Q: What does r²SCAN give for tetragonal LaCuNb2O7 (lanthanum copper niobium oxide) (P4/mmm)?
A: The bulk modulus B is 147 GPa.

Q: What does PBEsol+DMFT at 600 K with a fixed double counting, paramagnetic give for MoCoSi (Pnma)?
A: The Eg (DMFT, paramagnetic) is 0.0 eV, the m*/m_band (DMFT) is 1.34, the Sommerfeld coefficient γ per formula unit from DMFT is 7.6 mJ/(mol K²), the largest DMFT instantaneous on-site magnetic moment (z component) is 1.77 Bohr magnetons and the DMFT long-time local moment along one axis in the paramagnetic state, maximum over sites is 0.24 Bohr magnetons.

Q: What does r2SCAN+rVV10 give for the (10-12) surface of hexagonal GeSb4Te7 (P-3m1)?
A: The E_surf is 0.4 J m-2.

Q: What does r²SCAN give for the (210) surface of LiPrGe2 (Pnma)?
A: The work function φ is 3.6 eV.